Calculated properties

1. InGaZnO₄ (amorphous), O atom (bonded to 1 In, 1 Ga and 1 Zn; to 1 In, 2 Ga and 1 Zn without the defect; 1.81 Å from the defect) at interstitial H (charge +1; as a hydroxyl; nearest metals Zn at 2.2 Å, Zn at 2.4 Å, In at 2.5 Å, Ga at 2.7 Å and Ga at 2.8 Å): r2SCAN (remark: such values missed their lab check; a learned potential made the glass) ¹⁷O quadrupolar coupling constant C_Q 4.04 MHz, EFG tensor asymmetry 0.84